Computed values

The Cl_O defect in Cd3MgO4 (No. 47) (site 2s at 0.5 0 0.22) was studied in r2SCAN with HSE06 band edges (remark: further charges may be stable), where its (+1/0) charge transition level above the VBM equals 1.28 eV.
Within DFT-HSE06, the N_Se defect in antifluorite Na2Se is found to have a (+3/+2) charge transition level above the VBM of 0.09 eV and a (+3/+2) charge transition level below the CBM of 2.95 eV.
Within DFT-r2SCAN, Mg3Sc2La (No. 123) is found to have a paramagnetic Curie–Weiss temperature of -7.4 K.
ZnIr2Mg (No. 12) was studied in DFT-r2SCAN, where its Vzz at the Ir nucleus equals 5.52 ×10²¹ V/m² and its ηQ(Ir) equals 0.13.
Within r2SCAN+rVV10, ML MoTe2 on a Pd(110) electrode is found to have a vacuum level shift on adding the 2D layer of -0.392 eV.
Within r2SCAN shifted to the HSE06 gap, RuSr2O5 (No. 62) is found to have an α at 589 nm (direct transitions only) of 14 per μm.
Within DFT-r2SCAN, CaH2P2O7 (No. 15) (at 600 K) is found to have an ω at 90% κph accumulation (100 nm grains) of 242 cm⁻¹.
CuRuNi2 (No. 123) was studied in r2SCAN + SOC, where its ruthenium orbital moment m_orb for S ∥ c equals 0.013 μ_B and its μ_orb of Ru (spins ∥ a) equals 0.001 μ_B.
Mg6RhAu2 (P-3m1) was studied in DFT-r2SCAN, where its Vzz at the Au nucleus equals -2.38 ×10²¹ V/m², its ηQ(Au) equals 0.00, its magnitude of CQ(Au) equals 31.4 MHz and its max. NQR freq. (Au) equals 15.7 MHz.
AlFeSr2O5 (No. 36) was studied in r2SCAN+U, where its paramagnetic Curie–Weiss temperature equals -79 K.
ZnAu2NiSc4 (No. 166) was studied in DFT-r2SCAN, where its magnitude of CQ(Au) equals 20.6 MHz and its max. NQR freq. (Au) equals 10.3 MHz.
Within HSE06 + SOC, hole-type charge carriers in Bi2Sr2Ba (No. 164) is found to have a largest ratio of power factor to scattering time at 300 K of 5.6 ×10¹⁰ W/(m K² s).
The Nb_Ti defect in SnTiO3 (No. 11) was studied in r2SCAN+rVV10 with HSE06 band edges, where its classical hole capture barrier (q = 0) equals 0.72 eV and its photoluminescence peak energy for radiative recombination of a valence-band hole with the defect in charge state 0 equals 1.54 eV.
Within r2SCAN+rVV10 with HSE06 band edges, the AlPO4(10−12)–Mo(110) interface is found to have an electron Schottky barrier of 3.12 eV.
beta-MnO2 (at 300 K) was studied in r2SCAN+U, where its cutoff frequency for 50% of the phonon heat transport equals 152 cm⁻¹ and its cutoff frequency for 90% of the phonon heat transport equals 314 cm⁻¹.
Within r2SCAN with HSE06 band edges, the Mo_As defect in CuAg2AsO4 (No. 1) (in the growth that favours it most) (remark: further charges may be stable) is found to have a defect formation energy at the valence band maximum (q = +1) of -0.10 eV and a defect formation energy at the valence band maximum (q = 0) of 0.89 eV.